DFT results

Within r2SCAN+rVV10, the zinc iron aluminum telluride ZnFeAl2Te6 [P1] (remark: the magnetic order is undecided) is found to have a largest atomic moment of 3.36 μB, a magnetisation of 0.04 T, a size of the spin polarisation at Fermi level of 15 % and a lead of parallel spins over the best other order of -9 meV per magnetic atom. Within DFT-r2SCAN, the scandium nitride Sc4N [C2/m] (remark: the magnetic order is undecided) is found to have a largest atomic moment of 0.48 μB, a magnetisation of 0.19 T, a size of the spin polarisation at Fermi level of 12 % and a lead of parallel spins over the best other order of 0.0 meV per magnetic atom. the magnesium nickel manganese oxide MgNiMnO4 [Pmma] was studied in r2SCAN+U, where its largest atomic moment equals 2.66 μB, its magnetisation equals 0.00 T and its lead of parallel spins over the best other order equals -26 meV per magnetic atom. Cr2GeO5 [I41/amd] was studied in r2SCAN+U, where its largest atomic moment equals 2.42 μB, its magnetisation equals 0.00 T and its lead of parallel spins over the best other order equals -47 meV per magnetic atom. Within r2SCAN+rVV10, Cr2SiBi [P-1] is found to have a largest atomic moment of 3.05 μB, a magnetisation of 0.01 T and a size of the spin polarisation at Fermi level of 2 %. the manganese iron indium oxide MnFe3In4O12 [P-6m2] was studied in r2SCAN+U, where its largest atomic moment equals 3.85 μB, its magnetisation equals 0.00 T and its lead of parallel spins over the best other order equals -137 meV per magnetic atom. Within DFT-r2SCAN, Ba4Zn3Fe2Si3O16 [P21] is found to have a largest atomic moment of 3.48 μB, a magnetisation of 0.00 T and a lead of parallel spins over the best other order of -391 meV per magnetic atom. the gadolinium uranium oxide Gd2UO6 [P-3m1] was studied in DFT-r2SCAN, where its largest atomic moment equals 6.86 μB, its magnetisation equals 0.00 T and its lead of parallel spins over the best other order equals -3 meV per magnetic atom. Within DFT-r2SCAN, CoZn2In [P-421m] is found to have a largest atomic moment of 1.18 μB, a magnetisation of 0.17 T, a size of the spin polarisation at Fermi level of 100 % and a lead of parallel spins over the best other order of 36 meV per magnetic atom. the Mg-Fe-Al compound MgFeAl2 [Cmcm] was studied in DFT-r2SCAN, where its largest atomic moment equals 1.99 μB, its magnetisation equals 0.00 T, its size of the spin polarisation at Fermi level equals 0.00 % and its lead of parallel spins over the best other order equals -92.6 meV per magnetic atom. Ag2CrSi [P4/nmm] was studied in DFT-r2SCAN, where its largest atomic moment equals 3.09 μB, its magnetisation equals 0.00 T and its size of the spin polarisation at Fermi level equals 0.00 %. Within r2SCAN+U, CaFeRuO4 [Pmc21] (remark: the magnetic order is undecided) is found to have a largest atomic moment of 3.95 μB, a magnetisation of 0.05 T, a size of the spin polarisation at Fermi level of 29 % and a lead of parallel spins over the best other order of -47 meV per magnetic atom.